DFT results

r2SCAN gives fcc platinum (pressurized to 15 GPa) a density of states within about 0.2 eV of the Fermi level of 1.639 states/eV per atom, a mean Fermi velocity of 4.577 10⁵ m/s and a melting point of 2263 K. As measured, Pt (Fm-3m) at ambient pressure has a melting point of 1769 °C (99.9% purity).
PET-OMat-S (machine-learned potential) gives PbCdSe2 in R3m (remark: without LO-TO splitting) a top optical phonon of 172 cm-1.
WC predicts that rhombohedral RuCuSeTe in R3m, No. 160 has a density of states within about 0.2 eV of the Fermi level of 0.498 states/eV per atom and a mean Fermi velocity of 4.203 10⁵ m/s.
r2SCAN+rVV10 gives rhombohedral Ni3CoSi8 in R-3m, No. 166 (ε_[100] = +2%, uniaxial) a volume of 13 Å³/atom.